Calculated properties

LaOBr (001) (P4/nmm) grown on HfO₂ (001) (P4₂/nmc) by r2SCAN+rVV10 → work of separation (WoS) 0.22 J m-2, smallest cross-interface atomic separation 2.99 angstrom, potential step due to the interface dipole -0.20 eV
AlGa₃N₄ (010) (Cm) [wurtzite (11-20)] grown on AgCoO₂ (0001) (P6₃/mmc) by r2SCAN+rVV10 → work of separation (WoS) 2.11 J m-2, smallest cross-interface atomic separation 2.10 angstrom, potential step due to the interface dipole 0.26 eV
TiSi-terminated Ti₅Si₃ (0001) (Mn5Si3 structure)/Pb (111) interface by r2SCAN+rVV10 → interfacial cleavage energy 1.37 J m-2, min(W_sep, 2γ_metal) 0.93 J m-2, wetting angle 0 deg, interfacial spacing d 2.37 angstrom
P21/m Nb2Se3(10-1) on P213 RuSi(100) by r2SCAN+rVV10 (remark: this method failed a lab check: work of separation) → work of separation (WoS) 1.26 J m-2
WC (11-20) (P-6m2) grown on Mo₂C (010) (Pbcn) by r2SCAN+rVV10 → work of separation (WoS) 5.51 J m-2, smallest cross-interface atomic separation 2.02 angstrom, work function of WC minus that of Mo₂C 0.44 eV
Al (110) (Fm-3m) grown on Ti₃B₄ (001) (Immm) by r2SCAN+rVV10 → work of separation (WoS) 2.94 J m-2, smallest cross-interface atomic separation 2.30 angstrom, work function of Al minus that of Ti₃B₄ 0.31 eV
HgCdTe₂ (001) (P-4m2) [zincblende (100)] grown on BAs (100) (F-43m) by r2SCAN+rVV10 → work of separation (WoS) 1.29 J m-2, smallest cross-interface atomic separation 2.26 angstrom, potential step due to the interface dipole -0.79 eV
Ta₂C (10-10) (P-3m1) grown on PbPo (100) (Fm-3m) by r2SCAN+rVV10 (remark: this method failed a lab check: work of separation) → work of separation (WoS) 2.33 J m-2
NaI (100) (Fm-3m) grown on La₂SiO₅ (010) (P2₁/c) by r2SCAN+rVV10 → work of separation (WoS) 0.67 J m-2, smallest cross-interface atomic separation 2.28 angstrom, potential step due to the interface dipole 0.99 eV
KLaTe₂ (10-14) (R-3m) grown on In₂O₃ (110) (Ia-3) by r2SCAN+rVV10 → work of separation (WoS) 1.24 J m-2, smallest cross-interface atomic separation 2.21 angstrom, potential step due to the interface dipole 0.02 eV
R3m BaTiO3(11-20) on Pmc21 ScAlN2(110) [wurtzite (10-10)] by r2SCAN+rVV10 → work of separation (WoS) 1.64 J m-2, smallest cross-interface atomic separation 1.88 angstrom, potential step due to the interface dipole 0.04 eV
La (0001) (P6₃/mmc) grown on MgSiAs₂ (110) (I-42d) by r2SCAN+rVV10 (remark: this method failed a lab check: work of separation) → work of separation (WoS) 2.27 J m-2